DFT results

- Sn2Pb3S5 (C2/m), (010) surface, 8.4 Å film: DFT (PBE) theoretical band gap 1.15 eV
- Pd2As (P31m), P at the As position (P_{As}) (site 1 of 2), 1 in 9: DFT (r2SCAN) substitution energy -0.10 eV